Simulation summary

| compound | symmetry | case | method | calculated band-gap energy [eV] |
|---|---|---|---|---|
| spinel Al2CdO4 | - | - | PBE0@PBE | 4.96 |
| Ga5Co2Ru3 | R-3m | biaxially strained by +3% in the (0001) plane | LDA | 0.00 |